Calculated properties

Bi2Te2Se, free-standing 2D crystal, -1% biaxial strain in its plane | r²SCAN+D3(BJ) | conduction band minimum below the vacuum level 4.29 eV
Hf3ZrSe8, free-standing 2D crystal | DFT-PBE | conduction band minimum below the vacuum level 5.02 eV
SnSe, sheet | DFT-PBEsol (remark: doubtful) | conduction band minimum below the vacuum level 3.51 eV
InI3, free-standing 2D crystal | DFT (LDA) | conduction band minimum below the vacuum level 4.68 eV
Ge2PBr, free-standing 2D crystal, +1% biaxial strain in its plane | DFT (LDA) | conduction band minimum below the vacuum level 4.69 eV
LiGaSSe, free-standing 2D crystal, on the lattice of InGaSSe | DFT (LDA) (remark: doubtful) | conduction band minimum below the vacuum level 3.63 eV
PtSe2, free-standing 2D crystal | DFT (LDA) | conduction band minimum below the vacuum level 4.30 eV
BaIn2Te4, free-standing 2D crystal | DFT (LDA) | conduction band minimum below the vacuum level 5.24 eV